Computed values

Q: What does r2SCAN+rVV10 give for K4NdEr3Se8 [R-3m]?
A: The distance to the next valence band is 0.00 eV.